DFT results

| Crystal | Symmetry | System | Theory | Remark | Result |
|---|---|---|---|---|---|
| SrNiRuGe<sub>2</sub> | I-4m2 | biaxially strained by +1.5% in the (001) plane | rMS-RPBEl | - | electronic DOS in a window of about ±0.2 eV centered on the Fermi energy 0.401 states/eV per atom; elastic strain energy 3.980 meV/atom; mean in-plane stress σ<sub>∥</sub> (positive = tensile) 2.231 GPa |
| ScSi<sub>2</sub>NbO<sub>8</sub> | I-4 | - | r²SCAN+rVV10 | - | formation energy -3.16 eV atom⁻¹ |
| YHf<sub>2</sub>Rh<sub>3</sub> | P4/mmm | - | BEEF-vdW | - | B<sub>0</sub> 138 GPa |
| GaAlAsSb | Pmc2<sub>1</sub> | - | r²SCAN | - | softest optical mode frequency at q = 0 (negative if unstable) 54.32 cm⁻¹ |
| MgB<sub>2</sub>SiO<sub>6</sub> | R-3 | - | r²SCAN | - | formation energy -2.82 eV atom⁻¹ |
| MgCdInBi | Pmmm | ε_[001] = -2.4%, uniaxial | MACE-MPA-0 (machine-learned potential) | doubtful: it relaxed to a cell whose proportions differ from the given one's by over 8% | volume per atom 26.0 Å³/atom |
| RbTaF<sub>3</sub> | Pm-3m | biaxially strained by -0.75% in the (001) plane | PET-OMAD-S (machine-learned potential) | - | softest optical mode frequency at q = 0 (negative if unstable) 68.82 cm⁻¹ |
| Cs2HgGeCl6 | Fm-3m | - | HSE12 | - | calculated band gap 1.69 eV |